Within ωB97X-D3(BJ), gaseous CH3C≡CH⁺ (doublet, cation of: propyne) is found to have a Hirshfeld charge summed over the atoms of the CH moiety of 0.40 e, a partial charge (Hirshfeld) of the C not bound to any H of 0.20 e, a Hirshfeld charge summed over the atoms of the CH3 moiety of 0.40 e, a sum of Hirshfeld atomic spin populations over the CH group of 0.53, a Hirshfeld ρ_spin(C not bonded to H) of 0.35 and a sum of Hirshfeld atomic spin populations over the CH3 group of 0.12.
Within ωB97X-D3(BJ), gaseous C2HF⁺ (doublet, cation of: fluoroacetylene) is found to have a Hirshfeld charge summed over the atoms of the CH moiety of 0.44 e, a partial charge (Hirshfeld) of the C not bound to any H of 0.36 e, a F Hirshfeld charge of 0.19 e, a sum of Hirshfeld atomic spin populations over the CH group of 0.54, a Hirshfeld ρ_spin(C not bonded to H) of 0.35 and a Hirshfeld atomic spin population of fluorine of 0.11.
Within ωB97X-D3(BJ), gaseous nacnac⁻ (singlet, anion of: the neutral radical of the N,N'-dimethyl-2,4-pentanediiminato ligand) is found to have a Hirshfeld charge summed over the atoms of the CH moiety of -0.20 e.
Within ωB97X-D3(BJ), gaseous HC3N⁺ (doublet, cation of: cyanoacetylene) is found to have a Hirshfeld charge summed over the atoms of the CH moiety of 0.49 e, a minimum Hirshfeld atomic charge among C atoms with no attached H of 0.17 e, a maximum partial charge (Hirshfeld) on one C with no bonded H neighbors of 0.24 e, a N Hirshfeld charge of 0.10 e, a sum of Hirshfeld atomic spin populations over the CH group of 0.41 and a lowest Hirshfeld spin population on one C atom that bears no H of 0.01.